hexafluoroacetylacetone (enol) adsorbed on amorphous HfO2 with 6.7 F per nm², associative (non-dissociative) adsorption at 0.84 nm⁻² | rev-vdW-DF2//r2SCAN+rVV10 (remark: not checked against measurements; one small patch, and a learned potential made the glass; the surface is metastable, as it has a lower form; a bond of the surface opens) | adsorption energy (negative if bound): -0.93 eV
β-Si3N4(0001) with 6.0 OH and 6.0 NH per nm², gain peak (mostly the antisymmetric C-H stretch of CH3 bonded to Si) in the infrared difference spectrum (after less before, reacting groups only, field normal to the surface, 20 cm-1 line width) of the step O-H* + SiMe3(NMe2) → O-SiMe3* + HNMe2, 1.5 nm² cell | r2SCAN+rVV10 (remark: such values missed their lab check in r2SCAN+rVV10; the product may have lower forms) | harmonic wavenumber: 3087 cm-1
amorphous InZnO_x (In/Zn = 5/1), O atom (bonded to 2 In and 2 Zn; to 3 In and 1 Zn without the defect; 2.73 Å from the defect) at interstitial H (charge -1; as H on metal; nearest metals In at 1.9 Å, In at 1.9 Å, In at 2.3 Å, In at 3.0 Å and Zn at 3.6 Å) | LAK on r2SCAN geometries (remark: such values missed their lab check; a learned potential made the glass; usually not the lowest form at this charge) | quadrupole coupling C_Q of ¹⁷O: -2.69 MHz
Ge at the Rh/TiN coincidence phase boundary with (111) planes facing each other and N-terminated TiN, 1.00 nm² of interface per solute atom, surface cell ratio 16:13, relative rotation 13.9°, residual TiN strain -0.4% / -0.4% | RPBE (remark: the same calculation in r2SCAN missed its lab check; an idealized interface, with no sites tried inside the TiN) | Rice-Wang change in the work of separation per solute atom (negative if embrittling) (solute on the TiN fracture surface): -0.34 eV
4H-SiC, $\mathrm{Ga_{Si}}$-$\mathrm{Mg_{Si}}$, 4H polytype, charge -1, Cs symmetry, local vibrational mode: the 2nd highest of 3, mostly of atoms other than the defect's Mg, in a phonon gap | PBEsol at r2SCAN's lattice (remark: its lab check passed, but had no case like this; the ground state's spin is unsure) | harmonic wavenumber: 665 cm-1
wurtzite AlN (P63mc), interstitial N, net spin 1 μB at charge +2 and 2 μB at charge +1 | HSE06 | mass-weighted displacement ΔQ between the charge states (+2/+1): 2.41 amu^½ Å | largest displacement of an atom between the charge states (+2/+1): 0.33 Å
the reaction Al(CH3)3* → Al(CH3)2* + CH3* on Al/Ir-terminated IrAl(110) precovered with 7.8 CH3 per nm², 1.02 nm² cell | optB88-vdW//rev-vdW-DF2 (remark: the same calculation in rev-vdW-DF2 missed its lab check on clean surfaces' barriers; the surface itself rearranges; the layer rearranges into a higher form than its reference, and a lower one may exist; the clean surface was searched harder than the layer; getting through the layer probably has a higher barrier; no saddle was found on the path; it binds differently on the clean surface; the clean surface's value is doubtful) | energy of the proposed path's top less that on the clean surface, both relative to the gas: 2.99 eV
a (001) superlattice of perovskite BaTiO3 and BaSnO3, 2 and 2 cation planes in turn, stress-free, space group Amm2, pseudocubic axes a ≤ b | r2SCAN+rVV10 (remark: this method missed its lab check) | soft-mode frequency along a: 275 cm-1 | soft-mode frequency along b: 275 cm-1 | soft-mode frequency along c: 149 cm-1 | soft-mode share of the ionic permittivity along a: 0.16 | soft-mode share of the ionic permittivity along b: 0.16 | soft-mode share of the ionic permittivity along c: 0.19
diffusion of the pair of substitutional Sn and a vacancy on Si sites along the (114)[1-10] symmetric tilt grain boundary in C11b WSi2 | PBEsol (remark: not checked against measurements) | migration barrier (along [1-10]): 2.92 eV | migration barrier (along [22-1]): 3.67 eV
amorphous GaZnO_x (Ga/Zn = 2/1), Zn atom (bonded to 3 O; to 4 O without the defect; 1.66 Å from the defect) at an O vacancy (charge 0; the missing O was bonded to 2 Ga and 1 Zn; nearest metals Ga at 1.4 Å, Zn at 1.7 Å, Ga at 1.8 Å, Zn at 3.3 Å and Ga at 3.5 Å) | LAK on r2SCAN geometries (remark: such values missed their lab check; a learned potential made the glass) | quadrupole coupling C_Q of ⁶⁷Zn: 14.6 MHz
KTaO$_3$ (Pm-3m), cubic perovskite, [100] uniaxial-stress tensile loading, transverse and shear stresses relaxed | r2SCAN (remark: past the first instability in r2SCAN) | shortest Ta-O distance (among the unstrained crystal's neighbours, at the highest stress): 1.95 Å | longest Ta-O distance (among the unstrained crystal's neighbours, at the highest stress): 2.44 Å | shortest K-O distance (among the unstrained crystal's neighbours, at the highest stress): 2.76 Å | longest K-O distance (among the unstrained crystal's neighbours, at the highest stress): 3.13 Å
amorphous In-Ga-Zn oxide (In:Ga:Zn = 10:1:1), In atom (bonded to 6 O; 2.76 Å from the defect) at interstitial H (charge -1; as a hydroxyl; nearest metals In at 2.6 Å, In at 2.6 Å, In at 2.7 Å, In at 2.8 Å and In at 3.1 Å) | HSE06 on r2SCAN geometries (remark: such values missed their lab check, which had only other elements; a learned potential made the glass; it may ionize in a larger cell; metals trap two of the electrons, and in HSE06 such forms are almost never as stable as charge +1) | quadrupole coupling C_Q of ¹¹⁵In: -109 MHz